Computed values

Within rev-vdW-DF2, the nickel boride Ni3B (Pnma) is found to have a highest phonon wavenumber, LO-TO splitting not included of 632 1/cm, a ZPE of 0.052 eV per atom and a phonon entropy at 298 K per mole of formula units of 93.2 J/(mol K).